Calculated properties

bare Al(111), N atom (bonded to 2 C and Si, and to Al of the surface) of intact adsorbed SiMe3(NMe2), coverage 0.91 per nm²; r2SCAN on r2SCAN+rVV10 geometries (remark: the hole is probably overscreened in this small cell); Bader charge of N with the core hole (hole charge included) -1.36 e; change in adsorbate Bader electron population from the ground state to the core-hole state (overestimates electron transfer) 0.33
one Zn atom on free-standing monolayer 1H-MoS2 with three empty S columns about one ring; HSE06+rVV10 on r2SCAN+rVV10 geometries (remark: not checked against measurements; leaving the opening costs more); through-plane migration barrier across the sheet from the landing site 1.67 eV
regular Si-Si bond near the nitrided SiO2/Si(001) interface, 1.2 Å into the Si from interface 1, total charge 0, reaction: Si-Si + HCl → Si-Cl + H-Si; r2SCAN+rVV10 (remark: one path at one site in one model; not checked against measurements); IS energy referenced to the separated reactants, neutral site and gas-phase HCl -0.37 eV; energy of the reaction-path end point relative to the neutral site and HCl at infinite separation -0.42 eV
amorphous HfO2 with 6.7 OH per 100 Å² of surface, reaction O-H* + MoOF4 → O-MoF4(OH)*, 1.19 nm² slab cell, gas phase at 10 Pa; transition-state theory on r2SCAN+rVV10 (remark: this method missed its lab check on sticking probabilities; a higher saddle may lie on the way; includes a rearrangement of the surface; one patch of a glass that a learned potential made; other bonds change too; the adsorbed molecule has a nearly broken bond; the product can fall back, so it assumes a further step that takes 1 s; the saddle may be that of another motion; with estimated vibrations); log10 of the site-normalized net reaction rate in s⁻¹ at 150 °C, with competing channels neglected -15.5; log10 of the site-normalized net reaction rate in s⁻¹ at 250 °C, with competing channels neglected -12.6; log10 of the site-normalized net reaction rate in s⁻¹ at 350 °C, with competing channels neglected -10.7; log10 of the site-normalized net reaction rate in s⁻¹ at 450 °C, with competing channels neglected -9.3